slab model of the monoclinic Hf₀.₅Zr₀.₅O₂ (110) surface (P21/c, free-standing, 8 cation layers), alternating planes of hafnium and zirconium, uptake of 1 HF per 38 Å² cell on each face / LDA on r²SCAN+rVV10 geometries (remark: not checked against measurements) / surface energy (mean of both faces, relative to the crystal and free HF at 0 K) 0.58 J/m2 / energy relative to the bulk monoclinic (P21/c) phase and free HF at 0 K 172.7 meV per cation / energy of the crystal that it was cut from relative to the bulk monoclinic (P21/c) phase 0.3 meV per cation / energy change from the bare film (per HF taken up, negative if favorable) -2.529 eV
LiF(100), reaction Li* + F* + Htfac(g) → Li vacancy + Li(tfac)(g) + HF(g) (tfac = trifluoroacetylacetonate) at a top Li atom (originally bonded to 5 F), 1.18 nm² cell / HSE06-D3(BJ)//r²SCAN+rVV10 (remark: r2SCAN+rVV10 missed its lab check on which materials etch) / overall reaction energy per atom removed 3.30 eV
the reaction Mo(CO)3* → Mo(CO)2* + CO* on Si-terminated Mo5Si3(110) / optB88-vdW//rev-vdW-DF2 (remark: this method puts whole depositions too far uphill) / reaction energy (each species adsorbed separately) -0.09 eV
amorphous InGaZnO₄ generated with a cooling rate of 3 K/ps, O atom (bonded to 1 In and 2 Ga; 2.81 Å from the defect) at an O vacancy holding two H (charge +2; as one H on metal and a hydroxyl; the missing O was bonded to 2 In and 2 Zn; nearest metals In at 2.1 Å, In at 2.1 Å, Zn at 2.2 Å, Zn at 2.5 Å and Ga at 3.4 Å) / r²SCAN (remark: such values missed their lab check; a learned potential made the glass) / quadrupole coupling C_Q of ¹⁷O 5.60 MHz / field-gradient asymmetry η 0.17
Ca and Hf co-doped wurtzite Al₀.₆₇Sc₀.₃₃N (4.17% and 4.17% of cation sites, respectively), 0 GPa, Al₂₈Sc₁₆Hf₂Ca₂N₄₈ quasirandom supercell, single configuration / r²SCAN / static permittivity perpendicular to c (at fixed strain) 9.84 / static permittivity along c (at fixed strain) 13.50
hydroxylated (0001) surface of α-Al₂O₃ at a bridging OH coverage of 15.3 nm⁻², gain peak (mostly the bend of OH bonded to two Al and Hf) in the infrared difference spectrum (after less before, reacting groups only, field normal to the surface, 20 cm-1 line width) of the step O-H* + HfBr4 → O-HfBr3* + HBr, supercell cross-section 1.4 nm² / r²SCAN+rVV10 (remark: not checked against measurements; the product may have lower forms) / infrared intensity gained (per cell, as that of one line of the same height) 110 km/mol
gaseous InMe2(O2CH), name: (formato)dimethylindium / G0W0@ωB97X-D3(BJ)//ωB97X-D3(BJ) (remark: not checked against measurements) / binding energy of occupied level 8 (counted from the highest, with levels of like energy grouped) 16.7 eV / binding energy of occupied level 9 (counted from the highest, with levels of like energy grouped) 20.0 eV / binding energy of occupied level 10 (counted from the highest, with levels of like energy grouped) 21.9 eV / binding energy of occupied level 11 (counted from the highest, with levels of like energy grouped) 21.9 eV / binding energy of occupied level 12 (counted from the highest, with levels of like energy grouped) 24.3 eV / binding energy of occupied level 13 (counted from the highest, with levels of like energy grouped) 24.6 eV
B1 lead monoselenide, calcium-for-lead substitution (Ca_Pb), chemical potentials referenced to the elemental phases / HSE06 (remark: not checked against measurements) / formation energy with Fermi level in mid gap -3.13 eV / most stable charge with Fermi level in mid gap 0.00 e / formation energy with Fermi level at valence band top (charge 0) -3.13 eV
V_Ga near the interface of pseudomorphic Al₀.₂₅Ga₀.₇₅N on GaN(0001), Ga-polar (0001) GaN/Al₀.₂₅Ga₀.₇₅N interface 1, 6.2 Å deep in GaN, 4 N neighbours, EF = E_VBM(GaN), referenced to α-Ga / HISS (remark: one site in one model; a broken-symmetry spin state; a hybrid's energy for a metal is a doubtful reference; not checked against measurements) / formation energy (charge +1) 6.70 eV
interstitial Ir atom in organosilicate glass (SiCOH) with one methyl per three Si atoms, charge q = +2, EF − E_VBM = Eg/2, mean of the per-cell minimum-energy sites / PBEsol on r²SCAN geometries (remark: not checked against measurements; the glass is a bond-switching model) / solution energy (against bulk Ir) 8.22 eV / solution energy (against a free Ir atom) -0.16 eV
single Cu adatom on the Al(111) surface alloy with 25 at.% Sn in the outermost layer / RPBE (remark: not checked against measurements; the adatom is metastable, as it's lower once it enters or rearranges the surface; the added element's arrangement is assumed) / hopping diffusion barrier in the easiest direction 0.535 eV / barrier for exchange with a surface atom 0.373 eV
amorphous InGaO_x (In/Ga = 2/1), In atom (with a share of the trapped electrons; neighbours O at 2.13, 2.19 and 2.40 Å; nearest metal In at 3.12 Å; 4.07 Å from the defect) at an O vacancy holding one H (charge -1; as H on metal; the missing O was bonded to 4 In; nearest metals In at 2.0 Å, In at 2.2 Å, In at 2.4 Å, In at 2.6 Å and Ga at 3.4 Å) / LAK ΔSCF on r²SCAN geometries (remark: not checked against measurements; a learned potential made the glass; it may ionize in a larger cell; metals trap two of the electrons, and in HSE06 such forms are almost never as stable as charge +1; includes a lasting rearrangement of the glass; without the cell's charged background, about 0.2 eV higher per unit of positive charge) / core-level In 3d binding-energy shift (relative to its element's mean in the defect-free film) -0.65 eV
Ce-doped rutile GeO₂ (P42/mnm) with 6.25% of the Ge sites substituted (2.2×10²¹ cm⁻³), q = 0 dopants in a periodic supercell, undoped-host r2SCAN lattice parameters, site symmetry D2h, scalar-relativistic / LAK on r²SCAN geometries (remark: not checked against measurements; another form is close in energy, and other methods may prefer it) / calculated mean energy of the Ce f level in the gap (above the valence band edge) 2.79 eV / calculated bottom of the Ce f level in the gap (above the valence band edge) 2.79 eV / calculated top of the Ce f level in the gap (above the valence band edge) 2.80 eV / filling of the Ce f level in the gap 0.0 % / share on Ce of the Ce f level in the gap 99 %
amorphous InZnO_x (In/Zn = 1/3), O atom (bonded to 2 In and 2 Zn; 3.84 Å from the defect) at an O vacancy holding one H (charge +1; as H on metal; the missing O was bonded to 3 In and 1 Zn; nearest metals In at 2.0 Å, In at 2.3 Å, Zn at 2.6 Å, In at 2.7 Å and In at 3.6 Å) / HSE06 on r²SCAN geometries (remark: such values missed their lab check; a learned potential made the glass) / quadrupole coupling C_Q of ¹⁷O 1.89 MHz
beta-gallium sesquioxide (space group C2/m), carbon-for-oxygen substitution paired with a calcium-for-gallium substitution (C_O–Ca_Ga), charge 0, spin 1/2, on the O site with 3 Ga at a mean 1.91 Å and the Ga site with 6 O at a mean 2.00 Å, about C1 symmetry, nucleus: C with 1 O at 1.42 Å, 2 Ga at 1.95 to 2.06 Å and 1 Ca at 2.58 Å, part of the defect and with the most spin / HSE06 / principal ¹³C hyperfine value (smallest in size) 25.2 MHz / principal ¹³C hyperfine value (middle in size) 30.6 MHz / principal ¹³C hyperfine value (largest in size) 230 MHz / core-polarization part of the isotropic ¹³C hyperfine coupling -77.8 MHz
amorphous GaZnO_x (Ga/Zn = 5/1), Ga atom (neighbours O at 1.92, 1.94, 2.01 and 2.11 Å; H at 1.71 Å; nearest metal Ga at 2.85 Å; 1.71 Å from the defect) at interstitial H (charge -1; as H on metal; nearest metals Ga at 1.7 Å, Zn at 1.7 Å, Ga at 3.0 Å, Ga at 3.1 Å and Ga at 3.2 Å) / LAK ΔSCF on r²SCAN geometries (remark: not checked against measurements; a learned potential made the glass; usually not the lowest form at this charge; includes a lasting rearrangement of the glass; without the cell's charged background, about 0.2 eV higher per unit of positive charge) / core-level Ga 2p binding-energy shift (relative to its element's mean in the defect-free film) 0.28 eV